Calculated properties

Compound  Symmetry  System  Theory  Result
tetragonal Ir2Nb  I4_1/amd  (112) slab  r2SCAN  E_vac − EF 4.4 eV
tetragonal WCaSr2O6  -  -  r2SCAN  net magnetization 0.0 μB per atom
rhombohedral Rb6SBr4  R-3c  (11-20) slab  r2SCAN+rVV10  surface energy σ 0.2 J m⁻²
B2 PtSc  Pm-3m  -  r2SCAN+rVV10  density ρ 11.37 g/cc; cohesive energy of the solid 6.45 eV per atom; total density of states (TDOS) at EF 0.54 per eV per atom